perovskite KTO, (110) in-plane biaxial strain of -0.75%
functional: WC
energy relative to the unstrained cell: 1.907 meV/atom
mean in-plane stress, positive in tension: -3.210 GPa